RuONCl3 (space group Cmcm); optB86b-vdW; volume per atom: 20 Å3/atom
MgTiAs2O8 (space group Cmm2, orthorhombic); DD-r2SCANH with spin-orbit coupling; calculated VBM–CBM gap: 3.7 eV
In5SnTe6 (space group P-3m1, trigonal); vdW-DF-cx; ρ: 6.75 g/cm^3; decomposition energy ΔE_d (compound minus competing phases): 5 meV atom⁻¹; total DOS at the Fermi energy: 0.48 per eV per atom
Ca3MgGeN4(111) surface (space group Pnna, orthorhombic); r²SCAN; E_surf: 1.2 J/m^2
ZnGe2F6 (space group P-3, trigonal); r²SCAN; ρ: 3.51 g/cm^3; decomposition energy ΔE_d (compound minus competing phases): 40 meV atom⁻¹; energy of cohesion: 3.93 eV atom⁻¹
pyrochlore Bi2Sn2O7 (space group Fd-3m), (411) surface; r²SCAN; electron work function: 5.8 eV
Cu3InS4 (space group I-42m, tetragonal); r2SCAN+rVV10, from the optical spectrum; free-carrier plasma energy: 3.67 eV
Co2B (space group I4/mcm, tetragonal); phonons alone in PBEsol, with the spins held in order, at 300 K; phonon-limited electron MFP at 300 K: 8.5 nm; electron-phonon resistivity ρ_e-ph at T = 300 K: 15.22 μΩ-cm; vs lab value: resistivity 33 μΩ cm (298 K)
Mn4B6O13 (space group I-43m, cubic), temperature: 300; r2SCAN+U; r2SCAN+U BTE 4ph share of heat-carrying phonon scattering at T = 300 K: 6.0 %; phonon mean free path at 50% cumulative lattice thermal conductivity at 300 K (BTE, r2SCAN+U): 147.8 nm
Y2NbC2(01-13) surface (space group P-3m1, trigonal); r2SCAN+rVV10; electron work function: 3.0 eV
MgSb2(114) surface (space group Immm, orthorhombic); r2SCAN+rVV10; electron work function: 4.4 eV
TcRuB4 (space group Pmmn, orthorhombic); r²SCAN; E_f: -0.4 eV atom⁻¹
YMg4Zr3(100) surface (space group Im-3m, cubic); r²SCAN; E_surf: 1.2 J/m^2
CuTe5 (space group Cmcm, orthorhombic); r2SCAN, intrinsic part, bands filled at 300 K; intrinsic spin Hall conductivity calculated with r²SCAN: -89 ħ/e S/cm; SHC for spin along the spin-current direction (r2SCAN): 460 ħ/e S/cm
InSn4Sb7 (space group P3m1); r2SCAN+rVV10, for the best-conducting or the mean polarisation (remark: above a zero of ε1 at 0.40 eV that is too damped to count); lowest plasmon energy for the most conductive or the average polarisation: 14.59 eV
LiScIrP (space group F-43m, cubic); r2SCAN with the gap of HSE06, with independent particles; k_film(365 nm): 1.82; optical constant n of the film at a wavelength of 365 nm: 3.46
Zr4CN3 (space group P3m1, trigonal); r²SCAN; volume per atom: 12 Å3/atom
orthorhombic CdTiO3 (space group Pnma, orthorhombic); r²SCAN; net spin moment: 0.0 μ_B/atom
Hf2CO2 (space group P-3m1), carriers: both; PBEsol, with the gap widened to HSE06's; ε_∞ (scissor-corrected to the HSE06 gap): 8.7; total (electronic + ionic) dielectric constant with the gap shifted to that of HSE06: 44.1
Mo2AsTe4 (space group P-3m1), temperature: 300; r2SCAN+rVV10; c-axis phonon thermal conductivity κ_ph at T = 300 K (Boltzmann transport equation, r²SCAN meta-GGA): 1.00 W/m·K
Y6Rh5Cu (space group Cmmm, orthorhombic); phonons alone in r2SCAN, at 300 K; electron mean free path λ (300 K): 12.6 nm; electron-phonon resistivity ρ_e-ph at T = 300 K: 14.09 μΩ-cm
PtHfO4 (space group Cmmm, orthorhombic); r²SCAN; bulk modulus B: 243 GPa
BaTi6O13(11-2) surface (space group P-1, triclinic); r²SCAN; E_surf: 0.8 J/m^2
Ta (space group P6/mmm, hexagonal); r²SCAN; net spin moment: 0.0 μ_B/atom